Computed values

Li2Be7Nb2O11 [P3m1] was studied in HSE06, where its calculated minimum direct band gap equals 2.90 eV and its calculated band-gap energy (incl. SOC) equals 2.65 eV.